Calculated properties

gaseous MoFCl2, name: dichlorofluoromolybdenum by G0W0@ωB97X-D3(BJ)//ωB97X-D3(BJ) (remark: not checked against measurements) → binding energy of occupied level 7 (counted from the highest, with levels of like energy grouped) 13.3 eV, binding energy of occupied level 8 (counted from the highest, with levels of like energy grouped) 13.5 eV, binding energy of occupied level 9 (counted from the highest, with levels of like energy grouped) 13.9 eV, binding energy of occupied level 10 (counted from the highest, with levels of like energy grouped) 14.2 eV, binding energy of occupied level 11 (counted from the highest, with levels of like energy grouped) 15.2 eV, binding energy of occupied level 12 (counted from the highest, with levels of like energy grouped) 15.6 eV
the aqueous conversion of [Ce(C3H2O4)3(H2O)2]³⁻ (distorted square antiprismatic, doublet, ligand bound by 6 carboxyl O) to [Ce(C3H2O4)3(H2O)]³⁻ (capped trigonal prismatic, doublet, ligand bound by 6 carboxyl O), balanced by liquid water; ligand, in any protonation state: malonate by ωB97M-V/SMD//B3LYP-D4 with no outer waters (remark: not checked against measurements) → standard Gibbs energy change at 25 °C 1.2 kJ/mol